Calculated properties

Formula & Space group & Method & Density [g/cm³] & Mean distance to the nearest neighbour [Å] & Lattice constant a [Å] & Lattice constant c [Å] & Mean distance from the Cd site to its 4 nearest neighbours [Å] \\
\hline
ordered CdSe0.5Te0.5 & P-4m2, No. 115 & DFT (r2SCAN) & 5.599 & 2.719 & 4.497 & 6.327 & 2.751 \\